Computed values

According to r²SCAN-D4//ωB97X-D3(BJ), the gas-phase dissociative ionization e⁻ + NbO(OH)(OiPr)2 → NbO(OH)(OiPr) + OiPr⁺ (rearranged) + 2 e⁻ (remark: not checked against measurements) has a thermodynamic threshold (T = 0 K) of 10.31 eV.

According to PBEsol, antisite mixing between the sublattices of Hf2Si [I4/mcm, tetragonal] (degree of long-range order η = 0.74, 1 for perfect order, 0 for a random alloy) has a typical Si–Si nearest-neighbor distance of 2.55 Å, a typical shortest Si–Hf distance for each Si atom of 2.70 Å and a typical Hf–Hf nearest-neighbor distance of 2.90 Å.

At the r²SCAN with half a core hole level, an O atom (neighbours Ga at 1.79 Å (which has 4 O), Ga at 1.87 Å (4 O), Ga at 2.08 Å (5 O)) in indium gallium oxide (amorphous, 1 In per 2 Ga) (defect-free, melt-quenched sample 4, broadened by 1 eV, energy scale aligned to the experimental peak of ZnO) (remark: not checked against measurements; a learned potential made the glass) shows an O K-edge XAS peak cross-section (1st of 3 peaks) of 1.01 Mb, an O K-edge XAS peak cross-section (peak 2 of 3) of 1.22 Mb and a σ_peak (O K-edge XAS, peak 3 of 3) of 0.58 Mb.

According to rev-vdW-DF2, an ordered monolayer of the thiol C6H6S (R-SH → RS* + ½ H2, R = phenyl) on clean Ta-terminated θ-TaN(0001) (surface density 3.84 molecules per nm², 2 in each cell) (remark: this kind of calculation missed its lab check; a ring has leant over, and binds through its carbons) has a z_max(molecules) − z_max(uncoated surface), excluding H atoms of 4.3 Å.

At the r2SCAN level, an O atom (bonded to 3 In and 1 Zn; 3.94 Å from the defect) at an O vacancy (charge 0; the missing O was bonded to 3 In; nearest metals In at 1.6 Å, In at 1.9 Å, In at 2.1 Å, In at 3.6 Å and In at 3.6 Å) in indium zinc oxide (amorphous, 5 In per 1 Zn) (remark: not checked against measurements; a learned potential made the glass; with the core hole its sign may differ) shows an initial-state O 1s core-level binding energy shift relative to the O average in the defect-free film of -0.76 eV and an O 1s binding energy shift in the initial-state approximation, relative to the same atom without the defect of -0.07 eV.

At the r2SCAN level, an O atom (bonded to 2 Ga and 2 Zn; 2.44 Å from the defect) at interstitial H (charge -1; as H on metal; nearest metals Ga at 1.7 Å, Zn at 1.8 Å, Ga at 2.2 Å, Zn at 3.0 Å and Ga at 3.1 Å) in gallium zinc oxide (amorphous, 2 Ga per 1 Zn) (remark: such values missed their lab check; a learned potential made the glass; usually not the lowest form at this charge) shows a C_Q (e²qQ/h) of ¹⁷O of -3.41 MHz and an asymmetry parameter η of the electric field gradient tensor of 0.32.

According to ωB97M-V//r²SCAN+rVV10, the reaction Sr(PMe3)* + 2 F* → Sr vacancy + SrF2(PMe3)(g) at a top Sr atom (originally bonded to 7 F) on SrF2(111) slab (surface unit cell of 1.29 nm²) (remark: not checked against measurements) has a desorption energy (E_des) of the etch product of 6.66 eV.

At the HSE06 on r²SCAN geometries level, an H atom (neighbours Zn at 1.66 Å (which has 3 O), Zn at 1.69 Å (3 O); nearest O at 2.78 and 2.81 Å) at an O vacancy holding one H (charge 0; as H on metal; the missing O was bonded to 1 In and 3 Zn; nearest metals Zn at 1.9 Å, Zn at 2.1 Å, Zn at 2.3 Å, In at 2.5 Å and Ga at 3.7 Å) in melt-quenched amorphous InGaZnO4 (quench rate 270 K/ps) (remark: not checked against measurements; a learned potential made the glass; the structure isn't a minimum in HSE06; this form is never the stable one in HSE06) shows an isotropic hyperfine coupling a_iso(¹H) of 23.1 MHz, a principal value of A(¹H) with the smallest magnitude of 19.7 MHz, an intermediate-magnitude principal value of the ¹H hyperfine tensor of 20.1 MHz and a largest-magnitude eigenvalue of the ¹H hyperfine matrix of 29.4 MHz.